Task: estimate the PBEsol ΔSCF on r²SCAN geometries result for C on the O site complexed with Li in an interstitial position in monoclinic hafnium(IV) oxide (charge +1, on the O site with 4 Hf at 2.14 to 2.25 Å, atom: Li with 5 O at 1.86 to 2.40 Å, 1 C at 2.26 Å and 5 Hf at 2.59 to 2.81 Å, part of the defect) (remark: such values missed their lab check, which had only other elements).
Answer: Li 1s BE shift referenced to the lithium-on-hafnium defect with charge -3 0.86 eV

Q: What does r²SCAN ΔSCF give for Li on Al's site next to Ti on Al's site in wurtzite AlN in P63mc (charge -1, atom: Li with 4 N at 1.99 to 2.12 Å, part of the defect) (remark: such values missed their lab check, which had only other elements)?
A: The Li 1s BE shift referenced to the lithium-on-aluminum defect with charge -2 is 0.64 eV, the initial-state term of ΔE$_B$(Li 1s) (reference: Li on the Al site, defect charge -2) is 0.66 eV and the final-state screening term in ΔE$_B$(Li 1s) relative to Li_Al(q = -2) is -0.02 eV.